MEAM (force field) predicts that Ti5Co (space group P63/mmc) (remark: doubtful: it relaxed to a cell whose proportions differ from the given one's by over 8%) has a C44 of 54.93 GPa, a ν (Hill average) of 0.295, a polycrystalline P-wave velocity of 6.242 km/s, an isotropic aggregate V_S of 3.364 km/s and a Debye temperature from elastic constants of 442.6 K.

HSE06 predicts that Mg7Sn(100) surface (space group I4/mmm) (8.9-Å-thick slab) has a calculated band gap of 0.0 eV.

r2SCAN+SOC predicts that Te substituting for Sb in SrCu2SnSb2 (space group P-3m1) (1 in 8) has a ΔE_sub of -0.3 eV.

LDA gives a (001) thin film of Ta4Mo (thickness ≈ 8 Å, indexed as {100} in the underlying cubic cell, V substituted for the outermost Ta) a density of states N(E) averaged over approximately E_F ± 0.2 eV of 1.031 states/eV per atom.